* tetragonal Hf3MoRu2 in P4/mmm: DFT-PBEsol (remark: doubtful) density of states within about 0.2 eV of the Fermi level 0.642 states/eV per atom
* rhombohedral InGa2BAs4 in R3m: DFT (LDA) density of states within about 0.2 eV of the Fermi level 0.034 states/eV per atom
* tetragonal MgCuO2 in P4/mmm: DFT-PBEsol density of states within about 0.2 eV of the Fermi level 0.174 states/eV per atom, mean Fermi velocity 6.528 10⁵ m/s, elastic constant C11 394.6 GPa, elastic constant C12 233.4 GPa, elastic constant C13 5.87 GPa, elastic constant C33 243.9 GPa
* tetragonal BaSrZn in P4/mmm, at the lattice parameters of BaCaZn: DFT-PBEsol density of states within about 0.2 eV of the Fermi level 0.877 states/eV per atom, Drude plasma energy (mean over directions) 3.495 eV, Drude plasma energy (in the basal plane) 3.795 eV, Drude plasma energy (along c) 2.799 eV, resistivity times mean free path, ρλ (mean over directions) 17.49 10⁻¹⁶ Ω m², resistivity times mean free path, ρλ (in the basal plane) 14.77 10⁻¹⁶ Ω m²